Calculations on In3Ga4Sn (space group Pmmn, orthorhombic) with r2SCAN meta-GGA yield a states at Fermi level with spin-orbit coupling of 0.44 per eV per atom.
With r2SCAN meta-GGA, we obtain for Ti2Ni9Ir (space group C2/m) a states at Fermi level with spin-orbit coupling of 0.87 per eV per atom and a cohesive energy with spin-orbit coupling of 5.03 eV/atom.
Calculations on Ra2Mn3Sb2O2 (space group I4/mmm, tetragonal) with r2SCAN meta-GGA yield a states at Fermi level with spin-orbit coupling of 0.09 per eV per atom.
With r2SCAN meta-GGA, we obtain for YFeIr (space group Imma) a states at Fermi level with spin-orbit coupling of 0.61 per eV per atom and a cohesive energy with spin-orbit coupling of 5.61 eV/atom.